DFT results

r2SCAN+rVV10 predicts that the (100) facet of ordered Mg₀.₅Cd₀.₅As₂ in F222, orthorhombic (remark: may be polar) has a surface energy σ of 1.02 J m⁻².
PBEsol gives the (118) facet of Y₃AlSi₅ in I4₁md, tetragonal a surface energy σ of 0.89 J m⁻².
r2SCAN+rVV10 predicts that the (10-11) facet of KAl₂GeAs in P6₃mc, hexagonal has a surface energy σ of 0.66 J m⁻².
r²SCAN predicts that the (11-21) facet of Ca₃Mg₆SnGeSi₃ in P6₃, hexagonal (remark: may be polar) has a surface energy σ of 0.97 J m⁻².